Crystal; Symmetry; System; Method; Remark; Result
PbCdTe2; P3m1; at 1 GPa; DFT (LDA); -; me* 0.28 m₀
WMoSeTe3; P3m1; -; vdW-DF; doubtful: it includes the strain energy of another functional's geometry; ΔHf -0.02 eV per atom